First-principles data

* β-Si3N4(0001) with 6.0 NH2 and 6.0 NH per nm², band of the bend of NH bonded to two Si (one mode per cell) at the reacting site after the step N-HfCl3* + N2H4 → N-HfCl2(NHNH2)* + HCl (earlier: HfCl4 binds at N-H and loses Cl as HCl), 1.5 nm² cell: PBEsol (remark: not checked against measurements; the product may have lower forms) infrared intensity per cell for polarization perpendicular to the surface 2.6 km/mol
* silver interstitial in amorphous HfSiO₄, EF = Eg/2 above the VBM: DD-PBE0 on r2SCAN geometries (remark: not checked against measurements; a learned potential made the glass) minimum-energy charge state q 1 e
* Hf₀.₅Zr₀.₅O₂:Sr (Pca2₁, 3.12% cation-site substitution, 1.56% of O sites vacant for charge balance), +2% biaxial strain relative to the polar phase's (001) plane, lowest-energy orientation for this phase, one Zr₁₆Hf₁₅SrO₆₃ SQS cell: r2SCAN+rVV10 (remark: not checked against measurements) energy relative to the polar o-phase (Pca2_1) film -15.3 meV per formula unit
* AlN, Cl-on-N substitution (Cl_N), N↑ − N↓ equivalent to 1 μB at q = +1 and 0 μB at q = 0, higher-lying local minimum at q = 0: HISS total mass-weighted distortion ΔQ (+1/0) 1.50 amu^½ Å, largest single-atom relaxation between charge states +1 and 0 0.14 Å
* reaction Ir(MeCp)(cod)* → Ir(MeCp)* + cod* on Ir(211), cod: 1,5-cyclooctadiene: r2SCAN+rVV10//rev-vdW-DF2 (remark: the same calculation in rev-vdW-DF2 missed its lab check; an adsorbate's ring lies on the surface, and has nearly left its metal; DFT didn't follow the whole path; an earlier saddle may be higher) barrier height from the adsorbed reactant to the transition state 0.72 eV
* Mo (Im3̄m, #229), pair of substitutional Ru and Cl atoms on the Mo sublattice, 108 sites, pair separation 4.76 Å, site-to-site distance 4.46 Å, zero shared host neighbours: PBEsol on rescaled r2SCAN geometries (remark: the same calculation in r2SCAN missed its lab check on indium's pairs in Cu and Ag) pair binding energy (positive when binding is favorable) 0.041 eV
* Al(CH3CH(CH2)CH3)(acac) adsorbed on Al/Cu-terminated η2-CuAl(001) (axes b < c < a), acac: acetylacetonate: rev-vdW-DF2 d_min(Al–Cu), adsorbate Al to surface Cu 2.40 Å, nearest-neighbor distance from adsorbate Al to surface Al 2.86 Å, d_min(O–Al), adsorbate O to surface Al 1.88 Å, d_min(C–Al), adsorbate C to surface Al 2.11 Å, intra-adsorbate Al–C bond length 1.98 Å, longest C-C bond length in the adsorbate 1.54 Å
* hydroxylated α-Al2O3(0001), with 15.3 bridging OH per nm², C atom (in a molecule with no bond to the surface; bonded to O and Co; one of 6 alike) of intact adsorbed dicobalt hexacarbonyl tert-butylacetylene, coverage 0.73 per nm²: HSE06 ΔSCF on r2SCAN+rVV10 geometries (remark: its lab check passed, but had no case like this; less sure, as electrons probably drifted into a level that the hole pulls down) EB(C 1s) (adsorbate-free surface E_vac = 0, calibrated to one experimental line) 292.69 eV
* SiO₂(101) (α-cristobalite, 4.9 single silanols/nm²), band of the O-H stretch of weakly hydrogen-bonded OH bonded to Si (the lower in wavenumber of 2 such; one mode per cell) at the reacting site before the step Mg-O-H* + Hf(NMe2)4 → Mg-O-Hf(NMe2)3* + HNMe2 (earlier: MgCp2 binds at O-H and loses Cp as CpH, then H2O replaces the grafted group's Cp with OH, releasing CpH), lateral cell size 1.6 nm²: PBEsol (remark: not checked against measurements; other bonds also changed, which the equation doesn't show; rough, from few k-points) IR intensity per cell summed over both in-plane directions 790 km/mol
* TaSi₂ (P6₂22, #180), vacancy-mediated migration of vanadium, replacing tantalum, with a tantalum-site vacancy as its partner: r2SCAN q_Bader(V) at the transition state 0.92 e, transition-state vanadium magnetic moment 0 Bohr magnetons, relaxation volume at the saddle point -1.2 Å³, minimum V-Si distance at the transition state 2.53 Å, minimum V-Ta distance at the transition state 3.24 Å
* reaction chd* → cyclo[CH2CHCHCHCHCH]* + H* on Ru(0001) precovered with 2.9 tmm per nm², 1.02 nm² cell, chd: 1,3-cyclohexadiene, tmm: trimethylenemethane: RPBE//rev-vdW-DF2 (remark: the reactant is unbound in this method, so this means little) barrier height from the adsorbed reactant to the transition state 3.34 eV
* Ir adatom (single, isolated) on monolayer h-BN: rev-vdW-DF2 (remark: the same calculation in r2SCAN+rVV10 missed its lab check on barriers; functionals disagree on its spin) hopping diffusion barrier E_hop along the lowest-barrier direction 0.412 eV
* indium zinc oxide (amorphous, 5 In per 1 Zn), O vacancy (charge +1; the missing O was bonded to 3 In; nearest metals In at 1.8 Å, In at 2.0 Å, In at 2.2 Å, In at 3.6 Å and In at 3.6 Å): HSE06 (remark: not checked against measurements; a learned potential made the glass) energy of charge state q minus the mean energy of states q−1 and q+1 (q is never stable when positive) 0.85 eV
* perovskite CaTiO₃ with 1 substitutional Sc_Ti and 1 interstitial H in 8 formula units, most stable configuration found, fully relaxed, P1 symmetry, pseudocubic a ≤ b ≤ c: PBEsol on r2SCAN+rVV10 geometries (remark: not checked against measurements) mean Born effective charge Z*aa of Ca 2.40 e, site-averaged b-axis Born effective charge of calcium 2.43 e, average Born effective charge of Ca along the c axis 2.48 e, mean Born effective charge Z*aa of Ti 6.59 e, site-averaged b-axis Born effective charge of titanium 6.20 e, average Born effective charge of Ti along the c axis 6.19 e
* monoclinic ZrO2 (P21/c), F on O's site next to Ti on Zr's site, charge -1, spin 1, on the O site with 3 Zr at a mean 2.09 Å, about C1 symmetry, nucleus: F with 2 Zr at 2.15 to 2.26 Å and 1 Ti at 2.20 Å, part of the defect, 2.2 Å from the atom with the most spin: r2SCAN on HSE06 geometries N↑ − N↓ in the atom's Voronoi cell 0.020 electrons
* cluster of 5 Ta atoms on a MoTe₂ monolayer, before reaction with the surface: rev-vdW-DF2 (remark: the same calculation in r2SCAN+rVV10 missed its lab check; the flat form isn't level) ΔE(upright or heaped − flat-lying) -1.92 eV